Computed values

Formula  Method  Energy relative to the P21/c structure [meV/atom]
K2NiF4-type dicalcium germanate  rigid-ion Morse (force field)  -110.6